When CoSc6Se5 (C2/m) is calculated with DFT-r2SCAN, the avg. Bader vol. (Co) is 26.9 Å3, the avg. Bader vol. (Sc) is 11.6 Å3 and the avg. Bader vol. (Se) is 29.9 Å3.
We ran DFT-r2SCAN on La2PdCu4Ga3 (P-4m2) and found that its avg. Bader vol. (La) is 21.9 Å3, its avg. Bader vol. (Pd) is 20.4 Å3, its avg. Bader vol. (Cu) is 16.2 Å3 and its avg. Bader vol. (Ga) is 18.0 Å3.
When Cs₂B₁₂I₁₂ (No. 148) is calculated with r2SCAN+rVV10, the avg. Bader vol. (Cs) is 40.0 Å3, the avg. Bader vol. (B) is 7.2 Å3 and the avg. Bader vol. (I) is 47.4 Å3.
We ran r2SCAN+rVV10 on Y₄SbTe₃ (No. 65) and found that its avg. Bader vol. (Y) is 17.2 Å3, its avg. Bader vol. (Sb) is 41.4 Å3 and its avg. Bader vol. (Te) is 41.0 Å3.
When In₂Au₄AgCa (No. 166) is calculated with DFT-r2SCAN, the avg. Bader vol. (Ca) is 13.4 Å3, the avg. Bader vol. (Ag) is 16.3 Å3, the avg. Bader vol. (Au) is 24.4 Å3 and the avg. Bader vol. (In) is 18.5 Å3.
When IrRuKO₆ (No. 149) is calculated with DFT-r2SCAN, the avg. Bader vol. (K) is 20.7 Å3, the avg. Bader vol. (Ru) is 10.0 Å3, the avg. Bader vol. (Ir) is 11.1 Å3 and the avg. Bader vol. (O) is 15.2 Å3.
When C16H28Cl6MnN4 (P-1) is calculated with r2SCAN+rVV10, the avg. Bader vol. (N) is 12.4 Å3, the avg. Bader vol. (H) is 4.8 Å3, the avg. Bader vol. (Mn) is 11.4 Å3, the avg. Bader vol. (C) is 10.1 Å3 and the avg. Bader vol. (Cl) is 31.8 Å3.
When PdCuAgF₆ (No. 102) is calculated with r2SCAN+U, the avg. Bader vol. (Ag) is 16.1 Å3, the avg. Bader vol. (Cu) is 9.2 Å3, the avg. Bader vol. (Pd) is 13.7 Å3 and the avg. Bader vol. (F) is 13.3 Å3.
We ran DFT-r2SCAN on WO₃ (No. 167) and found that its avg. Bader vol. (W) is 8.6 Å3 and its avg. Bader vol. (O) is 14.3 Å3.
When RbTbIn2I6 (R3) is calculated with r2SCAN+rVV10, the avg. Bader vol. (Rb) is 29.5 Å3, the avg. Bader vol. (Tb) is 18.0 Å3, the avg. Bader vol. (In) is 33.4 Å3 and the avg. Bader vol. (I) is 53.9 Å3.
When Sn₂Ga₂Ag₃ (No. 2) is calculated with DFT-r2SCAN, the avg. Bader vol. (Ag) is 20.6 Å3, the avg. Bader vol. (Ga) is 17.7 Å3 and the avg. Bader vol. (Sn) is 25.4 Å3.
We ran r2SCAN+rVV10 on XeF₃ (No. 14) and found that its avg. Bader vol. (Xe) is 24.8 Å3 and its avg. Bader vol. (F) is 15.3 Å3.
When Ga₂Rh₅Ca₂Ge (No. 127) is calculated with DFT-r2SCAN, the avg. Bader vol. (Ca) is 12.4 Å3, the avg. Bader vol. (Rh) is 19.8 Å3, the avg. Bader vol. (Ga) is 12.5 Å3 and the avg. Bader vol. (Ge) is 14.0 Å3.
When Al₁₀V (No. 227) is calculated with DFT-r2SCAN, the avg. Bader vol. (V) is 15.2 Å3 and the avg. Bader vol. (Al) is 16.9 Å3.
When AlCuCoSc (No. 216) is calculated with DFT-r2SCAN, the avg. Bader vol. (Sc) is 10.1 Å3, the avg. Bader vol. (Co) is 18.5 Å3, the avg. Bader vol. (Cu) is 17.9 Å3 and the avg. Bader vol. (Al) is 10.8 Å3.
We ran r2SCAN+rVV10 on AcYRb₂S₄ (No. 10) and found that its avg. Bader vol. (Rb) is 28.4 Å3, its avg. Bader vol. (Y) is 15.2 Å3, its avg. Bader vol. (Ac) is 24.6 Å3 and its avg. Bader vol. (S) is 35.4 Å3.